First-principles data

am-Ga2O3, Ga atom (neighbours O at 1.87, 1.93, 1.97 and 1.99 Å; H at 1.63 Å; nearest metal Ga at 3.02 Å; 1.63 Å from the defect) at interstitial H (charge -1; as H on metal; nearest metals Ga at 1.6 Å, Ga at 1.8 Å, Ga at 2.8 Å, Ga at 2.9 Å and Ga at 3.0 Å) by LAK on r2SCAN geometries (remark: such values missed their lab check; a learned potential made the glass; usually not the lowest form at this charge) => ⁷¹Ga C_Q 29.1 MHz, quadrupole asymmetry parameter η 0.72
a-GaZnO (Ga:Zn = 5:1), Ga atom (bonded to 5 O and 1 H; to 5 O without the defect; 1.73 Å from the defect) at interstitial H (charge -1; as H on metal; nearest metals Zn at 1.7 Å, Ga at 1.7 Å, Zn at 2.8 Å, Ga at 3.1 Å and Ga at 3.1 Å) by r2SCAN (remark: such values missed their lab check; a learned potential made the glass; usually not the lowest form at this charge) => ⁷¹Ga C_Q -5.7 MHz, quadrupole asymmetry parameter η 0.56
a-InGaO (In:Ga = 1:2), Ga atom (bonded to 5 O; 3.53 Å from the defect) at interstitial H (charge +1; as a hydroxyl; nearest metals Ga at 2.5 Å, In at 2.6 Å, Ga at 2.7 Å, Ga at 2.8 Å and In at 3.2 Å) by r2SCAN (remark: such values missed their lab check; a learned potential made the glass) => ⁷¹Ga C_Q 18.5 MHz, quadrupole asymmetry parameter η 0.28
amorphous In-Ga-Zn oxide (In:Ga:Zn = 2:3:1), Ga atom (bonded to 4 O; 3.80 Å from the defect) at an O vacancy (charge 0; the missing O was bonded to 2 In and 2 Ga; nearest metals In at 1.9 Å, Ga at 1.9 Å, Ga at 2.4 Å, In at 2.4 Å and In at 3.6 Å) by LAK on r2SCAN geometries (remark: such values missed their lab check; a learned potential made the glass) => ⁷¹Ga C_Q -30.2 MHz
amorphous InGaZnO_x (In/Ga/Zn molar ratio 1/2/1), Ga atom (with a share of the trapped electrons; neighbours O at 1.85, 1.90 and 1.93 Å; nearest metal Ga at 2.48 Å; 1.8 Å from the defect) at an O vacancy (charge 0; the missing O was bonded to 1 In and 2 Ga; nearest metals Ga at 1.5 Å, Ga at 1.8 Å, In at 2.9 Å, In at 2.9 Å and Zn at 3.2 Å) by r2SCAN (remark: such values missed their lab check; a learned potential made the glass) => ⁷¹Ga C_Q -16.1 MHz, quadrupole asymmetry parameter η 0.73
amorphous InGaZnO_x (In/Ga/Zn molar ratio 4/1/1), Ga atom (neighbours O at 1.84, 1.85 and 1.87 Å; H at 1.59 Å; nearest metal Ga at 3.27 Å; 1.59 Å from the defect) at an O vacancy holding one H (charge +1; as H on metal; the missing O was bonded to 2 In and 1 Ga; nearest metals Ga at 1.7 Å, In at 2.4 Å, In at 2.6 Å, In at 3.3 Å and In at 3.6 Å) by LAK on r2SCAN geometries (remark: such values missed their lab check; a learned potential made the glass; the sign means little, as η is near 1) => ⁷¹Ga C_Q 8.9 MHz, quadrupole asymmetry parameter η 0.96
amorphous InGaZnO_x (In/Ga/Zn molar ratio 1/4/1), Ga atom (with a share of the trapped electrons; neighbours O at 1.87, 1.89 and 2.09 Å; nearest metal Zn at 2.47 Å; 1.49 Å from the defect) at an O vacancy (charge 0; the missing O was bonded to 1 In, 2 Ga and 1 Zn; nearest metals Ga at 1.5 Å, Zn at 1.7 Å, Ga at 2.3 Å, In at 2.3 Å and Ga at 3.5 Å) by r2SCAN (remark: such values missed their lab check; a learned potential made the glass; the sign means little, as η is near 1) => ⁷¹Ga C_Q 26.7 MHz, quadrupole asymmetry parameter η 0.95
a-InGaO (In:Ga = 1:5), Ga atom (bonded to 5 O; 3.92 Å from the defect) at interstitial H (charge +1; as a hydroxyl; nearest metals Ga at 2.3 Å, Ga at 2.6 Å, Ga at 2.8 Å, Ga at 2.8 Å and Ga at 2.8 Å) by HSE06 on r2SCAN geometries (remark: such values missed their lab check; a learned potential made the glass) => ⁷¹Ga C_Q 11.5 MHz
a-GaZnO (Ga:Zn = 2:1), Ga atom (bonded to 4 O; 3.71 Å from the defect) at an O vacancy (charge 0; the missing O was bonded to 3 Ga; nearest metals Ga at 1.3 Å, Ga at 1.8 Å, Ga at 2.9 Å, Zn at 3.4 Å and Ga at 3.5 Å) by HSE06 on r2SCAN geometries (remark: such values missed their lab check; a learned potential made the glass; includes a lasting rearrangement of the glass) => ⁷¹Ga C_Q -16.8 MHz
amorphous InGaZnO_x (In/Ga/Zn molar ratio 3/2/1), Ga atom (bonded to 4 O; 2.43 Å from the defect) at interstitial H (charge +1; as a hydroxyl; nearest metals Ga at 2.2 Å, Ga at 2.4 Å, Zn at 2.5 Å, In at 3.0 Å and In at 3.0 Å) by LAK on r2SCAN geometries (remark: such values missed their lab check; a learned potential made the glass) => ⁷¹Ga C_Q 14.2 MHz
a-GaZnO (Ga:Zn = 1:1), Ga atom (bonded to 4 O and 1 H; to 5 O without the defect; 1.73 Å from the defect) at an O vacancy holding one H (charge -1; as H on metal; the missing O was bonded to 1 Ga and 3 Zn; nearest metals Zn at 1.7 Å, Ga at 1.7 Å, Zn at 1.8 Å, Zn at 2.1 Å and Zn at 3.7 Å) by LAK on r2SCAN geometries (remark: such values missed their lab check; a learned potential made the glass; it may ionize in a larger cell; metals trap two of the electrons) => ⁷¹Ga C_Q 10.1 MHz
a-GaZnO (Ga:Zn = 1:2), Ga atom (bonded to 4 O at 1.83 to 1.88 Å) (the lower in coupling of 2 such), undefected host, quenched structure no. 6 by r2SCAN with semicore states (remark: such values missed their lab check; a learned potential made the glass) => ⁷¹Ga C_Q -14.1 MHz
a-GaZnO (Ga:Zn = 1:5), Ga atom (bonded to 4 O at 1.81 to 1.90 Å), undefected host, quenched structure no. 7 by LAK on r2SCAN geometries (remark: such values missed their lab check; a learned potential made the glass) => ⁷¹Ga C_Q -9.7 MHz
amorphous InGaZnO_x (In/Ga/Zn molar ratio 3/1/1), Ga atom (bonded to 4 O; 3.94 Å from the defect) at interstitial H (charge +1; as a hydroxyl; nearest metals In at 2.6 Å, In at 2.6 Å, In at 2.6 Å, Ga at 2.7 Å and In at 2.8 Å) by HSE06 on r2SCAN geometries (remark: such values missed their lab check; a learned potential made the glass; includes a lasting rearrangement of the glass) => ⁷¹Ga C_Q -15.0 MHz